DFT results

Al1 Ca1 Pt1 Sr1 in R3m, no. 160 was studied in r2SCAN+rVV10, where its L* equals 79, its colour parameter a* equals 5, its b* value equals 2 and its metric chroma C*_ab equals 6. Mg1 Sn1 Ta1 in P4/nmm, no. 129 was studied in r2SCAN meta-GGA, where its L* equals 75, its colour parameter a* equals 0.00, its b* value equals 2 and its metric chroma C*_ab equals 2. Within r2SCAN meta-GGA, Ge1 Hf2 Rh5 in Pbam, no. 55 is found to have a L* of 78, a colour parameter a* of 0.00, a b* value of 1 and a metric chroma C*_ab of 1. Hf1 Pd2 Y1 in R-3m, no. 166 was studied in r2SCAN meta-GGA, where its L* equals 75, its colour parameter a* equals 5, its b* value equals 8 and its metric chroma C*_ab equals 10. Rh4 Sb1 Sn1 in Cmcm, no. 63 was studied in r2SCAN meta-GGA, where its L* equals 82, its colour parameter a* equals -2, its b* value equals 8 and its metric chroma C*_ab equals 9. Within r2SCAN meta-GGA, Ba2Ag2Au in Amm2 is found to have a L* of 78, a colour parameter a* of 4, a b* value of 10 and a metric chroma C*_ab of 10. Al4 Au2 Zr3 in C2/m, no. 12 was studied in r2SCAN meta-GGA, where its L* equals 76, its colour parameter a* equals 1, its b* value equals 5 and its metric chroma C*_ab equals 5. Within r2SCAN meta-GGA, Nb3 Rh1 Se6 in P6322, no. 182 is found to have a L* of 69, a colour parameter a* of 0.00, a b* value of 0.00 and a metric chroma C*_ab of 1. Within r2SCAN meta-GGA, Mg2RuZn3 in R-3m is found to have a L* of 75, a colour parameter a* of 1, a b* value of -6 and a metric chroma C*_ab of 6. Within r2SCAN meta-GGA, Cu1 Hf1 Sn1 Zn1 in Pmmm, no. 47 is found to have a L* of 77, a colour parameter a* of -2, a b* value of 0.00 and a metric chroma C*_ab of 2. Pt6 Ti1 Zn5 in C2/m, no. 12 was studied in r2SCAN meta-GGA, where its L* equals 80, its colour parameter a* equals -2, its b* value equals 1 and its metric chroma C*_ab equals 2. Pd9 Ta2 Zn1 in P4/mmm, no. 123 was studied in r2SCAN meta-GGA, where its L* equals 84, its colour parameter a* equals -3, its b* value equals 3 and its metric chroma C*_ab equals 4. As1 Hf4 Te5 in C2/m, no. 12 was studied in r2SCAN+rVV10, where its L* equals 73, its colour parameter a* equals 2, its b* value equals 13 and its metric chroma C*_ab equals 13. Within r2SCAN meta-GGA, As4 La2 Zn1 in I-4m2, no. 119 is found to have a L* of 66, a colour parameter a* of 3, a b* value of -4 and a metric chroma C*_ab of 5. Mo1 Si2 Zr2 in P4/mbm, no. 127 was studied in r2SCAN meta-GGA, where its L* equals 77, its colour parameter a* equals -2, its b* value equals 3 and its metric chroma C*_ab equals 4. Within r2SCAN meta-GGA, CaPd5Sn in P4/mmm is found to have a L* of 79, a colour parameter a* of -1, a b* value of 4 and a metric chroma C*_ab of 5. Within r2SCAN meta-GGA, LaRhAs in P-6m2 is found to have a L* of 78, a colour parameter a* of -4, a b* value of 21 and a metric chroma C*_ab of 22. Within r2SCAN meta-GGA, LiGdCu2P2 in P-3m1 is found to have a L* of 72, a colour parameter a* of 0.00, a b* value of 3 and a metric chroma C*_ab of 3. Within r2SCAN meta-GGA, Cd2 Na3 Pd3 in P-62m, no. 189 is found to have a L* of 80, a colour parameter a* of 1, a b* value of -1 and a metric chroma C*_ab of 1. Ti6GaAs2 in P-62m was studied in r2SCAN meta-GGA, where its L* equals 74, its colour parameter a* equals 14, its b* value equals -1 and its metric chroma C*_ab equals 14. Within r2SCAN meta-GGA, Cu in Fm-3m is found to have a L* of 85, a colour parameter a* of 0.00, a b* value of 8 and a metric chroma C*_ab of 8. Within r2SCAN meta-GGA, Ir1 Ni1 P1 in F-43m, no. 216 is found to have a L* of 77, a colour parameter a* of 2, a b* value of 10 and a metric chroma C*_ab of 10. Within r2SCAN meta-GGA, La1 Pd4 Y1 in F-43m, no. 216 is found to have a L* of 78, a colour parameter a* of 3, a b* value of 1 and a metric chroma C*_ab of 4. Re1 Ru1 Ta3 in P4/mmm, no. 123 was studied in r2SCAN meta-GGA, where its L* equals 79, its colour parameter a* equals 3, its b* value equals 0.00 and its metric chroma C*_ab equals 3. Within r2SCAN+rVV10, In5Sn2Bi5 in C2/m is found to have a L* of 91, a colour parameter a* of 1, a b* value of 1 and a metric chroma C*_ab of 1. Within r2SCAN meta-GGA, Au1 N1 Sc1 Zr2 in P4/mmm, no. 123 is found to have a L* of 77, a colour parameter a* of 1, a b* value of -6 and a metric chroma C*_ab of 7. Within r2SCAN meta-GGA, Bi1 C2 Sn1 Ti4 in P-6m2, no. 187 is found to have a L* of 75, a colour parameter a* of 1, a b* value of 5 and a metric chroma C*_ab of 5. Fe2 Hf3 Rh1 in P4/mmm, no. 123 was studied in r2SCAN meta-GGA, where its L* equals 75, its colour parameter a* equals 1, its b* value equals 2 and its metric chroma C*_ab equals 2. Within r2SCAN meta-GGA, Ag1 Y1 Zn11 in C2/m, no. 12 is found to have a L* of 83, a colour parameter a* of 1, a b* value of -3 and a metric chroma C*_ab of 3. Ni7 Si4 Y3 in C2/m, no. 12 was studied in r2SCAN meta-GGA, where its L* equals 78, its colour parameter a* equals 0.00, its b* value equals 3 and its metric chroma C*_ab equals 4. Within r2SCAN meta-GGA, As1 Ir1 Sr1 in P213, no. 198 is found to have a L* of 76, a colour parameter a* of -7, a b* value of -1 and a metric chroma C*_ab of 7. C1 Ga1 Mn3 in Pm-3m, no. 221 was studied in r2SCAN meta-GGA, where its L* equals 75, its colour parameter a* equals 1, its b* value equals 1 and its metric chroma C*_ab equals 2.